MgSnSiO5 (Pnnm)
functional: r2SCAN+rVV10
energy of formation: -2.56 eV per atom

Ni3Ti5Cl24 (P-31m)
functional: r2SCAN+U+rVV10
volume: 23.8 Å³ per atom

Zn3AgO4 (P42/mmc)
functional: r²SCAN
volume: 12.5 Å³ per atom

MoAu2S4 (I-4)
functional: r2SCAN+rVV10
energy of formation: -0.21 eV per atom

Fe13Si2(113) slab (P-1)
functional: r²SCAN
surface energy: 2.36 J/m²

Al2BiSe5 (C2/m)
functional: r2SCAN+rVV10
energy of formation: -0.66 eV per atom

Be5Sc2C4 (P63/mmc)
functional: HSE
calculated least direct gap: 2.39 eV

MnTiGe (P-62m)
functional: GGA-PBEsol
net moment: 0.00 μB per atom

AlMn9Nb3Sc2(110) slab (Imma)
functional: GGA-PBEsol
surface energy: 2.89 J/m²

ScLaC2 (Pnma)
functional: r2SCAN+rVV10
density: 5.61 g/cm³
energy above competing phases: 116 meV/atom
cohesive energy: 6.32 eV/atom
states at Fermi level: 0.15 per eV per atom

CuVSi (P63/mmc)
functional: r²SCAN
density: 6.17 g/cm³
energy above competing phases: 121 meV/atom
cohesive energy: 4.67 eV/atom
states at Fermi level: 0.26 per eV per atom

OsLaSi (P4/nmm)
functional: r2SCAN+rVV10
density: 9.23 g/cm³
energy above competing phases: -36 meV/atom
cohesive energy: 6.57 eV/atom
states at Fermi level: 0.72 per eV per atom

B3 AlP
functional: GGA-PBEsol
volume: 20.5 Å³ per atom

Li3BP2O8 (P-1)
functional: r²SCAN
net moment: 0.00 μB per atom

ZnCu2O2 (Pca21)
functional: r²SCAN
net moment: 0.00 μB per atom

Sn13Fe4Ca3 (Pm-3n)
functional: DFT-LDA
shear modulus: 40 GPa
Young's modulus: 103 GPa

Ba2SiP4 (I-42d)
functional: LAK
volume: 26.8 Å³ per atom

TiW3Si2 (F222)
functional: r²SCAN
density: 12.48 g/cm³
cohesive energy: 6.66 eV/atom
states at Fermi level: 0.629 per eV per atom

Cs2BaTe2O8 (Cm), (010) surface
functional: r²SCAN
surface energy: 0.36 J/m²

BF6P (P21/m)
functional: r2SCAN+rVV10
density: 2.24 g/cm³
energy above competing phases: 30 meV/atom
cohesive energy: 4.65 eV/atom

Al2Te3 (P21/c)
functional: r2SCAN+rVV10
volume: 33.3 Å³ per atom

MoAl4C3 (R3m)
functional: r²SCAN
energy of formation: -0.11 eV per atom

AlGaO3 (R32)
functional: r2SCANh
volume: 9.0 Å³ per atom

CoPt2 (I41/amd)
functional: the RPA on formation and cohesion (on r2SCAN's orbitals)
cohesive energy by the RPA: 5.28 eV per atom